We ran r2SCAN ΔSCF on r2SCAN+rVV10 geometries on a surface Hf atom (bonded to 4 O and 2 F, and to O of the adsorbate; 1.0 Å below the adsorbate-free surface's top heavy atom; one of 2 alike) beside reacted Si(OEt)4 (split into C6H15O3Si (on Hf and O) and C2H5O (on Hf)) on fluorinated m-HfO2(001) with 7.6 bridging F/nm² (coverage = 0.95/nm2) (remark: its lab check passed, but had no case like this; one of several forms of this termination; the surface is metastable, as it has a lower form; other products may be lower; less sure for a transition metal in a compound) and found that its Hf 4f7/2 core-level shift with respect to the substrate line is 0.21 eV, its initial-state component of the Hf 4f7/2 binding energy shift with respect to the substrate line is -0.02 eV and its core-hole screening contribution to the Hf 4f7/2 BE shift relative to the substrate signal is 0.23 eV.